Computed values

Compound; Symmetry; Method; Result
rhombohedral Al1 Ba1 Pd1 Pt1; R3m, #160; r²SCAN; "Pt–Al nearest-neighbor distance 2.56 Å; Pd–Al nearest-neighbor distance 2.60 Å; Ba–Pt nearest-neighbor distance 3.41 Å"
orthorhombic Ge1 La1 Sb1; Cmcm, #63; r2SCAN+rVV10; "average Bader volume of La 23.2 Å3; average Bader volume of Ge 27.2 Å3; average Bader volume of Sb 30.6 Å3"